Simulation summary

[PBE] LuTaO₄ (lutetium orthotantalate) (space group #13), (0 0 1) surface plane, slab thickness = 10.5 Å: electron affinity = 3.0 eV
[PBE] BaSnF₆ (barium hexafluorostannate) (space group #148), (112̄0) surface plane, slab thickness = 3.8 Å: electron affinity = 3.5 eV
[PBE+D3(BJ)] 2H-stannic sulfide, sheet, layer count 2: electron affinity = 5.2 eV [experimental value: SnS2 (P-3m1): electron affinity = 4.24 eV]
[r²SCAN] Nb2O5 (space group Pmmn), (010) surface, 19.5 Å film: electron affinity = 4.5 eV [experimental value: Nb2O5 (phase not stated): electron affinity = 4.25 eV (from conduction band minimum versus vacuum)]
[PBE] Si₂CGe (space group #156), (112̄0) surface plane, slab thickness = 3.5 Å: electron affinity = 4.4 eV
[PBE] Mg₂SnS₃ (space group #71), (0 1 0) surface plane, slab thickness = 11.0 Å: electron affinity = 3.0 eV
[PBEsol] beta-trisilicon tetranitride (space group #176), (0001) surface plane, slab thickness = 5.8 Å: electron affinity = 3.9 eV [experimental value: Si3N4 (amorphous): electron affinity = 2 eV]
[HSE06] TaNbO5 (space group Cm), (010) surface, 9.6 Å film: electron affinity = 3.7 eV